LDA on r²SCAN+rVV10 geometries run on a free-standing (111) film of 6 cation layers cut from monoclinic (P21/c) ZrO2, bare, doped with 2 Al for Zr and 1 O vacancy per 49 Å² cell, dopants in the outermost cation layer (remark: the same calculation in r2SCAN+rVV10 missed its lab check) finished: segregation energy from the film's middle (negative if favorable) = -0.779 eV per Al
LDA on r²SCAN+rVV10 geometries run on freestanding anatase-phase (I41/amd) TiO2 nanosheet with (101) faces and 6 cation layers, bare 2×1 supercell of 39 Å² with 2 Al substituting for Ti and 1 O vacancy, dopants in cation layer 2 from the surface (remark: the same calculation in r2SCAN+rVV10 missed its lab check) finished: segregation energy from the film's middle (negative if favorable) = -0.069 eV per Al